Relaxed structures from a DFT study of Au on B's site at the B core of the 30° Shockley partial in BAs (F-43m)

They can include metastable forms and reference structures, such as a clean host or a free molecule. Learned potentials proposed many of the starting structures, and made any amorphous part.

The defect in the dipole's cell (As288AuB287, charge -2), relaxed in r2SCAN:
576
Lattice="18.0959 -16.6167 0.8433 17.1672 16.6167 -0.6945 0 0 13.5337" pbc="T T T"
As 10.554 7.932 -0.258
B 12.53 8.617 -0.163
B 24.255 8.654 -0.215
B 14.581 3.099 -0.052
As 14.529 5.17 -0.111
As 20.397 5.182 -0.089
B 16.483 5.862 -0.089
B 22.333 5.886 -0.135
As 16.466 7.934 -0.105
As 22.317 7.948 -0.148
B 18.419 8.626 -0.101
As 12.548 10.697 -0.143
As 18.427 10.697 -0.081
B 14.521 11.388 -0.088
B 20.378 11.39 -0.101
As 18.512 2.412 -0.013
B 20.443 3.112 -0.038
As 14.572 13.464 -0.026
As 20.407 13.461 -0.048
B 16.542 14.163 -0.001
As 16.68 -0.354 0.091
As 22.483 -0.346 0.126
B 12.806 0.325 0.087
B 18.607 0.34 0.076
B 24.384 0.376 0.125
As 10.902 -0.383 0.153
B 10.941 -2.467 0.252
B 22.638 -2.425 0.252
As 24.701 -5.881 0.397
B 9.057 -5.294 0.398
As 9.047 -3.269 0.392
As 7.09 -5.919 0.494
B 26.68 -5.171 0.502
As 26.676 -3.075 0.469
B 5.183 -2.464 0.602
As 5.234 -0.363 0.729
B 28.696 -2.394 0.763
B 3.34 0.347 0.808
As 34.755 -0.358 0.955
B 32.845 0.351 0.997
As 3.545 2.428 0.997
As 28.828 -0.305 1.111
B 5.556 3.098 1.08
As 5.594 5.176 1.157
B 29.103 3.181 1.278
As 29.132 5.234 1.311
B 7.582 5.84 1.324
B 9.568 8.64 1.402
As 9.649 2.35 1.499
As 27.163 2.535 1.477
As 11.566 5.156 1.5
As 23.311 5.21 1.549
B 25.233 5.955 1.455
As 13.52 7.931 1.543
As 25.231 7.99 1.455
B 11.611 3.079 1.567
B 23.343 3.139 1.598
As 17.471 5.174 1.613
B 13.531 5.855 1.562
B 19.415 5.868 1.602
As 19.396 7.936 1.587
B 15.483 8.623 1.582
B 21.34 8.632 1.555
As 15.497 10.698 1.603
As 21.343 10.694 1.572
B 17.458 11.392 1.62
As 15.581 2.408 1.666
As 21.421 2.424 1.664
B 17.521 3.103 1.666
As 17.501 13.466 1.676
B 19.456 14.165 1.668
As 15.783 -14.175 1.835
B 17.742 -13.476 1.832
As 8.076 -0.568 1.81
As 13.776 -0.362 1.798
As 19.574 -0.352 1.793
As 25.368 -0.304 1.824
B 9.899 0.302 1.819
B 15.697 0.337 1.771
B 21.485 0.348 1.78
As 17.792 -11.405 1.898
B 13.909 -10.699 1.947
B 19.756 -10.717 1.921
As 19.774 -8.643 1.95
B 15.863 -7.947 1.942
As 15.847 -5.879 1.935
B 17.793 -5.19 1.928
As 11.92 -3.141 1.942
As 17.747 -3.119 1.883
B 13.847 -2.435 1.883
B 19.688 -2.426 1.887
As 13.916 -8.636 1.97
B 21.74 -7.959 1.997
As 21.731 -5.882 1.984
B 11.952 -5.208 1.983
As 23.657 -3.107 1.99
As 25.694 -8.679 2.148
B 10.027 -7.98 2.066
As 10.024 -5.94 2.072
B 23.694 -5.187 2.051
B 8.077 -2.576 2.088
B 25.61 -2.375 2.057
As 27.678 -5.881 2.226
B 6.117 -5.237 2.211
B 27.148 0.577 2.164
As 6.13 -3.185 2.251
B 29.663 -5.208 2.376
As 29.703 -3.124 2.441
B 6.312 0.306 2.416
B 31.707 -2.447 2.513
As 2.377 -0.358 2.482
B 0.462 0.346 2.523
As 31.897 -0.359 2.668
B 30.018 0.344 2.728
As 6.557 2.37 2.768
As 30.075 2.45 2.903
B 28.164 5.932 3.027
B 8.585 3.015 3.096
B 26.201 3.302 3.13
As 8.579 5.122 3.061
As 26.198 5.31 3.127
As 10.556 7.934 3.125
B 10.557 5.839 3.157
B 22.333 5.89 3.248
As 22.318 7.952 3.236
B 12.53 8.625 3.218
B 24.258 8.658 3.17
As 12.547 10.71 3.236
As 12.63 2.394 3.308
As 24.319 2.467 3.29
B 14.579 3.098 3.333
B 20.441 3.114 3.349
As 14.529 5.168 3.274
As 20.397 5.184 3.296
B 16.482 5.863 3.295
As 16.467 7.934 3.279
B 18.42 8.628 3.282
As 18.431 10.7 3.301
B 14.522 11.392 3.296
B 20.382 11.395 3.281
As 20.419 13.466 3.331
B 24.351 0.371 3.446
As 18.509 2.414 3.374
As 14.57 13.468 3.358
B 16.544 14.165 3.384
As 18.701 -14.18 3.509
B 20.679 -13.482 3.541
As 10.868 -0.379 3.534
As 16.671 -0.353 3.485
As 22.467 -0.339 3.492
B 12.782 0.324 3.468
B 18.596 0.341 3.471
B 14.843 -13.467 3.556
As 14.876 -11.397 3.616
As 20.732 -11.41 3.611
B 16.828 -10.709 3.601
As 16.84 -8.638 3.629
B 18.794 -7.95 3.637
As 18.781 -5.879 3.629
B 14.867 -5.188 3.627
As 14.823 -3.12 3.585
As 20.69 -3.118 3.604
B 10.935 -2.457 3.631
B 16.759 -2.425 3.562
B 22.636 -2.412 3.634
B 22.711 -10.734 3.68
As 22.732 -8.651 3.705
As 11 -8.639 3.741
B 12.943 -7.944 3.675
As 12.927 -5.883 3.669
B 20.736 -5.19 3.655
B 24.707 -7.964 3.804
As 24.712 -5.867 3.775
B 9.05 -5.261 3.772
As 9.034 -3.221 3.768
As 26.701 -3.041 3.821
As 7.092 -5.911 3.879
B 26.688 -5.15 3.867
B 5.198 -2.457 3.982
B 27.231 0.577 3.997
B 28.737 -2.398 4.126
As 5.29 -0.364 4.108
B 3.374 0.342 4.174
As 34.762 -0.357 4.356
As 28.996 -0.319 4.374
B 32.846 0.348 4.393
As 3.556 2.423 4.376
B 5.567 3.089 4.459
As 5.6 5.172 4.537
B 29.136 3.199 4.624
As 27.211 2.535 4.702
As 29.144 5.245 4.683
B 7.585 5.842 4.704
B 25.239 5.95 4.843
As 25.232 7.994 4.847
B 9.567 8.649 4.781
As 9.646 2.347 4.885
As 11.565 5.157 4.884
As 23.313 5.216 4.933
B 13.53 5.856 4.944
As 13.52 7.931 4.923
B 21.34 8.637 4.938
As 25.531 -0.272 5.045
As 21.426 2.428 5.048
B 11.604 3.08 4.954
B 23.345 3.149 4.978
As 17.469 5.175 4.998
B 19.413 5.871 4.986
As 19.396 7.939 4.971
B 15.484 8.623 4.965
As 15.5 10.697 4.985
As 21.345 10.7 4.955
B 17.462 11.392 5.002
B 19.468 14.165 5.049
As 8.041 -0.537 5.107
As 15.576 2.408 5.052
B 17.518 3.104 5.052
As 17.51 13.465 5.057
As 15.789 -14.175 5.223
B 17.748 -13.476 5.219
As 13.751 -0.359 5.189
As 19.587 -0.349 5.181
B 9.865 0.298 5.2
B 15.68 0.337 5.161
B 21.505 0.352 5.161
As 17.796 -11.404 5.282
B 13.917 -10.69 5.326
B 19.76 -10.714 5.305
As 19.779 -8.639 5.333
B 15.866 -7.942 5.325
As 15.849 -5.875 5.319
B 17.796 -5.186 5.311
As 11.906 -3.131 5.329
As 17.751 -3.116 5.268
B 13.836 -2.431 5.27
B 19.694 -2.422 5.272
As 13.92 -8.629 5.352
B 21.746 -7.952 5.38
As 21.742 -5.872 5.365
B 11.945 -5.198 5.367
B 23.709 -5.172 5.43
As 23.683 -3.085 5.362
B 25.649 -2.346 5.409
As 25.696 -8.675 5.528
B 10.021 -7.96 5.453
As 10.011 -5.909 5.459
B 8.069 -2.522 5.473
As 27.678 -5.867 5.603
B 6.117 -5.223 5.594
As 6.138 -3.173 5.633
B 29.663 -5.202 5.759
As 29.705 -3.118 5.827
B 6.34 0.307 5.837
B 31.702 -2.441 5.9
As 2.414 -0.358 5.857
B 0.503 0.346 5.899
As 31.848 -0.347 6.063
B 29.923 0.379 6.115
As 6.555 2.37 6.157
As 30.047 2.466 6.285
As 8.578 5.124 6.443
B 28.175 5.923 6.403
B 8.576 3.02 6.477
B 26.256 3.18 6.47
As 26.229 5.246 6.486
B 10.553 5.842 6.539
As 10.554 7.938 6.507
B 24.253 8.677 6.547
B 22.333 5.895 6.629
As 22.317 7.958 6.617
B 12.531 8.621 6.596
As 12.55 10.7 6.612
B 24.49 0.412 6.741
As 12.621 2.392 6.694
As 24.346 2.47 6.655
B 14.572 3.097 6.719
B 20.444 3.114 6.731
As 14.525 5.169 6.658
As 20.398 5.185 6.679
B 16.48 5.863 6.68
As 16.465 7.936 6.663
B 18.42 8.629 6.667
As 18.43 10.701 6.686
B 14.525 11.389 6.675
B 20.383 11.396 6.667
As 14.58 13.464 6.734
As 20.421 13.468 6.718
As 22.559 -0.332 6.839
As 18.512 2.414 6.757
B 16.552 14.165 6.761
As 18.713 -14.18 6.891
B 14.834 -13.468 6.939
B 20.687 -13.484 6.92
B 16.76 -2.424 6.945
As 10.817 -0.377 6.919
As 16.674 -0.352 6.868
B 12.749 0.323 6.866
B 18.606 0.342 6.854
As 14.875 -11.396 6.999
As 20.737 -11.411 6.993
B 16.828 -10.708 6.984
As 16.842 -8.636 7.011
B 18.798 -7.947 7.02
As 18.788 -5.874 7.011
B 14.866 -5.186 7.009
B 20.746 -5.184 7.037
As 14.821 -3.118 6.967
As 20.708 -3.109 6.983
B 10.92 -2.447 7.02
B 22.665 -2.407 7.01
B 22.715 -10.734 7.06
As 10.999 -8.64 7.119
As 22.735 -8.649 7.085
B 12.943 -7.943 7.056
As 12.925 -5.88 7.05
B 24.709 -7.962 7.185
As 24.714 -5.863 7.157
B 9.036 -5.22 7.17
B 26.689 -5.144 7.249
As 9.006 -3.164 7.165
As 26.701 -3.032 7.202
As 7.088 -5.896 7.261
B 5.202 -2.458 7.372
B 28.726 -2.394 7.517
As 5.317 -0.372 7.501
B 3.394 0.338 7.564
As 34.788 -0.357 7.713
B 32.887 0.352 7.743
As 28.958 -0.313 7.8
As 3.557 2.421 7.759
B 5.56 3.098 7.838
As 5.597 5.176 7.92
B 29.129 3.199 8.028
As 29.146 5.247 8.072
B 7.582 5.841 8.087
As 27.189 2.584 8.175
B 25.241 5.958 8.189
As 25.232 7.995 8.203
B 9.565 8.649 8.165
As 9.623 2.341 8.264
B 11.591 3.073 8.337
As 11.559 5.154 8.268
As 23.319 5.216 8.306
B 13.525 5.855 8.329
As 13.516 7.933 8.308
B 15.481 8.625 8.35
B 21.34 8.633 8.323
As 21.344 10.695 8.342
As 15.577 2.408 8.433
As 21.441 2.428 8.424
B 17.52 3.103 8.434
B 23.358 3.148 8.355
As 17.47 5.174 8.381
B 19.415 5.869 8.37
As 19.396 7.937 8.354
As 15.495 10.7 8.371
B 17.458 11.394 8.387
As 17.504 13.468 8.444
B 19.462 14.165 8.435
As 25.454 -0.307 8.482
B 15.683 0.337 8.54
B 21.567 0.354 8.532
B 27.273 0.593 8.505
As 15.793 -14.174 8.602
B 17.75 -13.475 8.598
As 17.758 -3.113 8.647
As 13.753 -0.36 8.566
As 19.623 -0.347 8.553
B 9.791 0.293 8.584
As 17.798 -11.403 8.664
B 13.919 -10.689 8.71
B 19.761 -10.715 8.686
As 13.921 -8.628 8.734
As 19.779 -8.641 8.715
B 15.868 -7.941 8.707
As 15.852 -5.873 8.699
As 21.741 -5.876 8.748
B 11.945 -5.196 8.749
B 17.8 -5.184 8.692
As 11.904 -3.129 8.708
B 13.835 -2.43 8.652
B 19.706 -2.42 8.651
B 10.023 -7.959 8.828
B 21.745 -7.956 8.762
As 10.011 -5.908 8.835
B 23.707 -5.182 8.815
As 23.683 -3.1 8.751
B 25.647 -2.371 8.813
As 25.694 -8.677 8.912
B 8.052 -2.521 8.906
As 27.674 -5.867 8.989
B 6.116 -5.233 8.984
As 6.13 -3.182 9.027
B 29.667 -5.22 9.132
As 29.719 -3.151 9.194
As 2.398 -0.357 9.245
B 6.265 0.323 9.217
B 31.719 -2.45 9.274
As 8.076 -0.533 9.303
B 0.475 0.345 9.291
As 31.947 -0.361 9.411
B 30.077 0.337 9.45
As 6.533 2.379 9.539
As 30.06 2.442 9.673
As 8.573 5.121 9.828
B 28.17 5.938 9.784
B 8.567 3.015 9.861
B 26.204 3.334 9.875
As 26.198 5.331 9.866
B 10.55 5.84 9.923
As 10.551 7.937 9.891
B 24.262 8.644 9.934
As 24.335 2.488 10.05
As 14.525 5.168 10.04
B 22.34 5.885 10.013
As 16.464 7.934 10.046
As 22.32 7.947 10.002
B 12.526 8.624 9.985
B 18.419 8.627 10.049
As 12.542 10.707 10.006
As 12.622 2.389 10.074
As 18.518 2.413 10.136
B 14.573 3.097 10.099
B 20.452 3.11 10.111
As 20.403 5.181 10.06
B 16.48 5.862 10.062
As 18.428 10.699 10.069
B 14.518 11.392 10.065
B 20.379 11.392 10.051
As 14.566 13.468 10.129
As 20.413 13.464 10.103
As 16.686 -0.352 10.24
B 12.773 0.32 10.249
B 18.621 0.341 10.225
B 24.492 0.397 10.232
B 16.539 14.164 10.153
As 18.703 -14.181 10.276
B 14.832 -13.469 10.322
B 20.681 -13.487 10.303
As 14.827 -3.118 10.345
B 16.765 -2.424 10.324
As 10.845 -0.378 10.306
As 22.56 -0.338 10.261
As 14.876 -11.395 10.382
As 20.732 -11.414 10.376
B 16.828 -10.709 10.366
B 22.709 -10.736 10.443
As 16.841 -8.636 10.394
B 12.946 -7.939 10.437
B 18.797 -7.95 10.402
As 12.929 -5.879 10.43
As 18.786 -5.876 10.393
B 14.87 -5.186 10.39
B 20.743 -5.19 10.42
As 20.706 -3.112 10.367
B 10.923 -2.456 10.407
B 22.665 -2.419 10.402
As 22.729 -8.655 10.47
As 11.004 -8.635 10.497
As 24.706 -5.877 10.544
B 24.703 -7.97 10.57
As 7.093 -5.921 10.647
B 9.047 -5.262 10.563
B 26.679 -5.155 10.643
As 9.02 -3.22 10.557
As 26.699 -3.047 10.618
Au 27.008 0.41 10.636
B 5.191 -2.459 10.755
B 28.777 -2.477 10.896
As 5.267 -0.365 10.882
B 3.363 0.342 10.962
As 29.15 -0.455 11.085
As 34.753 -0.357 11.128
As 3.548 2.426 11.147
B 32.83 0.345 11.167
B 5.551 3.104 11.223
As 5.592 5.179 11.306
B 29.116 3.215 11.402
As 29.15 5.256 11.447
As 27.155 2.703 11.536
B 7.58 5.841 11.472
B 25.245 5.932 11.614
As 25.236 7.977 11.614
B 9.563 8.644 11.552
As 9.628 2.34 11.651
B 11.598 3.07 11.719
B 23.352 3.14 11.749
As 11.559 5.151 11.65
As 23.316 5.207 11.702
B 13.526 5.853 11.711
As 13.516 7.93 11.692
As 19.396 7.935 11.736
B 15.481 8.622 11.732
B 21.34 8.628 11.705
As 21.34 10.689 11.724
As 15.581 2.407 11.813
As 21.433 2.424 11.814
B 17.523 3.103 11.814
As 17.472 5.173 11.762
B 19.416 5.867 11.75
As 15.496 10.696 11.753
B 17.457 11.39 11.77
As 17.501 13.463 11.827
B 19.456 14.163 11.819
As 13.776 -0.362 11.942
As 19.607 -0.351 11.935
B 15.698 0.336 11.917
B 21.538 0.35 11.923
As 15.776 -14.178 11.991
B 17.739 -13.48 11.986
As 17.79 -11.409 12.049
As 17.756 -3.115 12.029
B 13.846 -2.435 12.032
B 19.7 -2.424 12.034
B 9.834 0.291 12.002
B 13.921 -10.679 12.09
B 19.753 -10.722 12.07
As 13.924 -8.624 12.117
As 19.771 -8.65 12.099
B 21.734 -7.97 12.146
B 15.869 -7.939 12.09
As 15.853 -5.873 12.082
As 21.724 -5.897 12.134
B 11.951 -5.208 12.133
B 17.799 -5.185 12.075
As 11.916 -3.14 12.088
As 23.65 -3.15 12.143
As 25.373 -0.438 12.13
B 10.029 -7.983 12.216
As 10.024 -5.942 12.219
B 23.68 -5.217 12.201
As 25.691 -8.679 12.297
B 8.058 -2.574 12.293
B 25.602 -2.463 12.253
As 27.67 -5.877 12.38
B 6.114 -5.244 12.363
As 6.12 -3.194 12.409
B 29.657 -5.222 12.543
As 29.702 -3.146 12.62
As 8.058 -0.564 12.593
As 2.382 -0.359 12.631
B 6.241 0.323 12.595
B 31.69 -2.449 12.677
B 0.475 0.346 12.675
As 31.802 -0.351 12.849
B 29.841 0.371 12.915
As 6.533 2.383 12.923
As 30.012 2.458 13.057
B 8.573 3.018 13.246
As 8.574 5.123 13.212
B 28.169 5.912 13.176
B 26.226 3.196 13.308
As 26.214 5.251 13.298
B 10.553 5.838 13.306
As 24.325 2.447 13.443
As 12.633 2.393 13.455
As 18.703 -14.18 13.659
B 14.811 -13.477 13.708
B 20.678 -13.482 13.689
As 14.828 -3.122 13.73
B 16.764 -2.426 13.708
As 14.864 -11.401 13.766
As 20.73 -11.412 13.761
B 16.82 -10.714 13.751
B 22.708 -10.736 13.83
As 16.836 -8.641 13.779
B 12.943 -7.951 13.823
B 18.792 -7.954 13.787
As 12.929 -5.888 13.817
As 18.779 -5.881 13.779
B 14.87 -5.191 13.775
B 20.734 -5.196 13.805
As 20.689 -3.122 13.754
As 11.001 -8.655 13.888
As 22.727 -8.656 13.856
B 24.702 -7.972 13.957
